crystal; symmetry; case; functional; remark; defect formation energy [eV]
Hf3ZrC2S2; P3m1, #156; neutral missing hafnium atom (site 2 of 3), relative to the pure elements, supercell of 32 atoms; AM05; doubtful: it includes the strain energy of another functional's geometry; 4.58
RuPt4Pd; P4/mmm, #123; neutral missing palladium atom, relative to the pure elements, supercell of 54 atoms; PBEsol; -; 1.29
Rh2AgZn3; Cmmm, #65; neutral missing silver atom, relative to the pure elements, supercell of 24 atoms; r2SCAN+D3(BJ)+SOC; -; 0.56
Ca6LaTe8; I4/mmm; neutral Te interstitial, 30-atom cell, from the pure elements; HSE06; doubtful: it includes the strain energy of another functional's geometry; 0.33